Simulation summary

Calculations on Y2CoInC in P4/mmm with r2SCAN yield a product of resistivity and electron mean free path along the least favourable axis of 26.7 ×10⁻¹⁶ Ω m².
With r2SCAN, we obtain for hexagonal Nb1 Zn2 in #194 a product of resistivity and electron mean free path along the least favourable axis of 34.0 ×10⁻¹⁶ Ω m².